Computed values

Nd(OH)3 (P63/m); r2SCAN; V_zz(O) 13.0 ×10²¹ V/m²; EFG asymmetry parameter η at the O site 0.05; absolute value of the nuclear quadrupole coupling constant of oxygen 8.06 MHz; highest zero-field quadrupole resonance frequency of the O nuclei 2.42 MHz; V_zz(H) 4.56 ×10²¹ V/m²; EFG asymmetry parameter η at the H site 0.01
Hg2RbCs2F7 (I4/mmm); r2SCAN; V_zz(Cs) -3.83 ×10²¹ V/m²; EFG asymmetry parameter η at the Cs site 0.00; absolute value of the nuclear quadrupole coupling constant of cesium 0.318 MHz; highest zero-field quadrupole resonance frequency of the Cs nuclei 0.068 MHz; V_zz(Rb) 0.77 ×10²¹ V/m²; EFG asymmetry parameter η at the Rb site 0.00
IrV6Ge (Pm-3); r2SCAN; V_zz(V) -2.93 ×10²¹ V/m²; EFG asymmetry parameter η at the V site 0.89; absolute value of the nuclear quadrupole coupling constant of vanadium 3.69 MHz; highest zero-field quadrupole resonance frequency of the V nuclei 0.723 MHz; V_zz(Ir) 0.00 ×10²¹ V/m²; V_zz(Ge) 0.00 ×10²¹ V/m²
AgAcF4 (P4/mmm); r2SCAN; V_zz(Ag) 0.50 ×10²¹ V/m²; EFG asymmetry parameter η at the Ag site 0.00; V_zz(Ac) 12.0 ×10²¹ V/m²; EFG asymmetry parameter η at the Ac site 0.00; V_zz(F) 0.65 ×10²¹ V/m²; EFG asymmetry parameter η at the F site 0.55
ZrYB4 (Immm); r2SCAN; V_zz(Y) -2.18 ×10²¹ V/m²; EFG asymmetry parameter η at the Y site 0.39; V_zz(Zr) 3.74 ×10²¹ V/m²; EFG asymmetry parameter η at the Zr site 0.88; absolute value of the nuclear quadrupole coupling constant of zirconium 15.9 MHz; highest zero-field quadrupole resonance frequency of the Zr nuclei 4.29 MHz
PtLa6Se2S3 (C2/m); r2SCAN+rVV10; V_zz(Se) 1.23 ×10²¹ V/m²; EFG asymmetry parameter η at the Se site 0.18
AgNaRbF6 (C2); r2SCAN; V_zz(Rb) -3.42 ×10²¹ V/m²; EFG asymmetry parameter η at the Rb site 0.26; absolute value of the nuclear quadrupole coupling constant of rubidium 11.0 MHz; highest zero-field quadrupole resonance frequency of the Rb nuclei 5.57 MHz; V_zz(Na) 0.83 ×10²¹ V/m²; EFG asymmetry parameter η at the Na site 0.53
Ga4NbTi5 (P4/mmm); r2SCAN; V_zz(Nb) 4.92 ×10²¹ V/m²; EFG asymmetry parameter η at the Nb site 0.00; absolute value of the nuclear quadrupole coupling constant of niobium 38.1 MHz; highest zero-field quadrupole resonance frequency of the Nb nuclei 6.34 MHz
Cu6MnCm4S10 (P-1); r2SCAN; V_zz(Mn) -2.53 ×10²¹ V/m²; EFG asymmetry parameter η at the Mn site 0.80; absolute value of the nuclear quadrupole coupling constant of manganese 20.2 MHz; highest zero-field quadrupole resonance frequency of the Mn nuclei 5.52 MHz
C18H17ClN2O2 (P-1); r2SCAN+rVV10; V_zz(Cl) 34.4 ×10²¹ V/m²; EFG asymmetry parameter η at the Cl site 0.12; absolute value of the nuclear quadrupole coupling constant of chlorine 67.9 MHz; highest zero-field quadrupole resonance frequency of the Cl nuclei 34.0 MHz
AlPbNaF6 (P-31c); r2SCAN; V_zz(Na) 0.88 ×10²¹ V/m²; EFG asymmetry parameter η at the Na site 0.00; absolute value of the nuclear quadrupole coupling constant of sodium 2.22 MHz; highest zero-field quadrupole resonance frequency of the Na nuclei 1.11 MHz; V_zz(Pb) -1.52 ×10²¹ V/m²; EFG asymmetry parameter η at the Pb site 0.00
ScAuTe2 (P21/c); r2SCAN+rVV10; V_zz(Sc) -2.07 ×10²¹ V/m²; EFG asymmetry parameter η at the Sc site 0.84; absolute value of the nuclear quadrupole coupling constant of scandium 11.0 MHz; highest zero-field quadrupole resonance frequency of the Sc nuclei 2.19 MHz
ZnRh2Zr (P4/mmm); r2SCAN; V_zz(Zn) -0.82 ×10²¹ V/m²; EFG asymmetry parameter η at the Zn site 0.00; absolute value of the nuclear quadrupole coupling constant of zinc 2.41 MHz; highest zero-field quadrupole resonance frequency of the Zn nuclei 0.724 MHz
Cs2PuP2O8 (P-3m1); r2SCAN+U; V_zz(Cs) -2.68 ×10²¹ V/m²; EFG asymmetry parameter η at the Cs site 0.06; absolute value of the nuclear quadrupole coupling constant of cesium 0.222 MHz; highest zero-field quadrupole resonance frequency of the Cs nuclei 0.048 MHz; V_zz(P) -2.84 ×10²¹ V/m²; EFG asymmetry parameter η at the P site 0.00
Tl2SrFeCl6 (P21/c); r2SCAN+U+rVV10; V_zz(Fe) 20.1 ×10²¹ V/m²; EFG asymmetry parameter η at the Fe site 0.04
Cu2Y2Sb (P4/mbm); r2SCAN; V_zz(Sb) -17.2 ×10²¹ V/m²; EFG asymmetry parameter η at the Sb site 0.00; absolute value of the nuclear quadrupole coupling constant of antimony 226 MHz; highest zero-field quadrupole resonance frequency of the Sb nuclei 67.9 MHz
Zn4MgSc2Ca (R-3m); r2SCAN; V_zz(Ca) -0.84 ×10²¹ V/m²; EFG asymmetry parameter η at the Ca site 0.00; absolute value of the nuclear quadrupole coupling constant of calcium 0.832 MHz; highest zero-field quadrupole resonance frequency of the Ca nuclei 0.178 MHz; V_zz(Sc) 0.52 ×10²¹ V/m²; EFG asymmetry parameter η at the Sc site 0.00
V2SrCs2O7 (C2/c); r2SCAN; V_zz(Cs) -4.66 ×10²¹ V/m²; EFG asymmetry parameter η at the Cs site 0.59; absolute value of the nuclear quadrupole coupling constant of cesium 0.386 MHz; highest zero-field quadrupole resonance frequency of the Cs nuclei 0.080 MHz; V_zz(Sr) 3.53 ×10²¹ V/m²; EFG asymmetry parameter η at the Sr site 0.76
Au2SrSiSe4 (I222); r2SCAN+rVV10; V_zz(Se) -25.0 ×10²¹ V/m²; EFG asymmetry parameter η at the Se site 0.73
AlPdMgBa (R3m); r2SCAN; V_zz(Ba) -10.1 ×10²¹ V/m²; EFG asymmetry parameter η at the Ba site 0.00; absolute value of the nuclear quadrupole coupling constant of barium 57.5 MHz; highest zero-field quadrupole resonance frequency of the Ba nuclei 28.7 MHz; V_zz(Mg) 2.80 ×10²¹ V/m²; EFG asymmetry parameter η at the Mg site 0.00
SnAlCu2La (P4/nmm); r2SCAN; V_zz(La) 5.28 ×10²¹ V/m²; EFG asymmetry parameter η at the La site 0.00; absolute value of the nuclear quadrupole coupling constant of lanthanum 26.3 MHz; highest zero-field quadrupole resonance frequency of the La nuclei 5.63 MHz; V_zz(Al) -1.22 ×10²¹ V/m²; EFG asymmetry parameter η at the Al site 0.00
Hf3O (R-3c); r2SCAN; V_zz(Hf) -7.49 ×10²¹ V/m²; EFG asymmetry parameter η at the Hf site 0.62; absolute value of the nuclear quadrupole coupling constant of hafnium 610 MHz; highest zero-field quadrupole resonance frequency of the Hf nuclei 125 MHz; V_zz(O) -0.16 ×10²¹ V/m²; EFG asymmetry parameter η at the O site 0.00
Tc2LaNaO8 (I-4); r2SCAN; V_zz(Na) 0.021 ×10²¹ V/m²; EFG asymmetry parameter η at the Na site 0.00; absolute value of the nuclear quadrupole coupling constant of sodium 0.053 MHz; highest zero-field quadrupole resonance frequency of the Na nuclei 0.026 MHz; V_zz(La) -3.27 ×10²¹ V/m²; EFG asymmetry parameter η at the La site 0.00
ordered K2ZnGe0.5Si0.5 (Amm2); r2SCAN; V_zz(Zn) -14.4 ×10²¹ V/m²; EFG asymmetry parameter η at the Zn site 0.25; absolute value of the nuclear quadrupole coupling constant of zinc 42.5 MHz; highest zero-field quadrupole resonance frequency of the Zn nuclei 12.6 MHz; V_zz(Ge) -1.35 ×10²¹ V/m²; EFG asymmetry parameter η at the Ge site 0.06
InPd4Ba4 (P42/n); r2SCAN; V_zz(Ba) -10.4 ×10²¹ V/m²; EFG asymmetry parameter η at the Ba site 0.27; absolute value of the nuclear quadrupole coupling constant of barium 59.6 MHz; highest zero-field quadrupole resonance frequency of the Ba nuclei 30.2 MHz; V_zz(Pd) -9.58 ×10²¹ V/m²; EFG asymmetry parameter η at the Pd site 0.46
Sn2AlMg3 (Cmmm); r2SCAN; V_zz(Al) -0.80 ×10²¹ V/m²; EFG asymmetry parameter η at the Al site 0.31; absolute value of the nuclear quadrupole coupling constant of aluminum 2.82 MHz; highest zero-field quadrupole resonance frequency of the Al nuclei 0.831 MHz; V_zz(Sn) -10.5 ×10²¹ V/m²; EFG asymmetry parameter η at the Sn site 0.40
IrNiLa2 (P21/m); r2SCAN; V_zz(Ni) 4.00 ×10²¹ V/m²; EFG asymmetry parameter η at the Ni site 0.06; absolute value of the nuclear quadrupole coupling constant of nickel 15.7 MHz; highest zero-field quadrupole resonance frequency of the Ni nuclei 7.83 MHz
ZnNi3Ti2 (P-3m1); r2SCAN; V_zz(Zn) 0.46 ×10²¹ V/m²; EFG asymmetry parameter η at the Zn site 0.05; absolute value of the nuclear quadrupole coupling constant of zinc 1.35 MHz; highest zero-field quadrupole resonance frequency of the Zn nuclei 0.404 MHz
RuSc6Sb2 (P-62m); r2SCAN; V_zz(Ru) 7.83 ×10²¹ V/m²; EFG asymmetry parameter η at the Ru site 0.07; absolute value of the nuclear quadrupole coupling constant of ruthenium 87.1 MHz; highest zero-field quadrupole resonance frequency of the Ru nuclei 26.1 MHz; V_zz(Sb) -0.81 ×10²¹ V/m²; EFG asymmetry parameter η at the Sb site 0.25
SrLi2GeSe4 (I-42m); r2SCAN; V_zz(Li) 0.176 ×10²¹ V/m²; EFG asymmetry parameter η at the Li site 0.00; absolute value of the nuclear quadrupole coupling constant of lithium 0.171 MHz; highest zero-field quadrupole resonance frequency of the Li nuclei 0.085 MHz; V_zz(Sr) -0.95 ×10²¹ V/m²; EFG asymmetry parameter η at the Sr site 0.00
double perovskite MnNiLu2O6; r2SCAN+U; V_zz(Lu) -18.3 ×10²¹ V/m²; EFG asymmetry parameter η at the Lu site 0.56; absolute value of the nuclear quadrupole coupling constant of lutetium 1547 MHz; highest zero-field quadrupole resonance frequency of the Lu nuclei 321 MHz; V_zz(Ni) -1.13 ×10²¹ V/m²; EFG asymmetry parameter η at the Ni site 0.86
Ag2PbZrCl8 (P-1); r2SCAN+rVV10; V_zz(Ag) -7.55 ×10²¹ V/m²; EFG asymmetry parameter η at the Ag site 0.43; V_zz(Pb) -25.0 ×10²¹ V/m²; EFG asymmetry parameter η at the Pb site 0.74; V_zz(Zr) 5.38 ×10²¹ V/m²; EFG asymmetry parameter η at the Zr site 0.63